Simulation summary

At the PBE+D3(BJ) level, a 2D slab of Sb$_{2}$S$_{3}$ (Pnma, No. 62) (2L) shows an energy of cleavage of 0.6 J/m2.